Task: estimate the HSE result for an Ag atom occupying a Sn lattice site (Ag_Sn) in rutile SnO2 (charge -1, spin 1, about D2h symmetry, nucleus: Sn with 6 O at 2.02 to 2.08 Å, 3.72 Å from the atom with the most spin, mean of 4 alike) (remark: the isotropic part lacks core polarization).
Answer: isotropic component of the tin-119 hyperfine tensor -4.37 MHz and ¹¹⁹Sn dipolar hyperfine coupling T (A∥ = a_iso + 2T) -2.77 MHz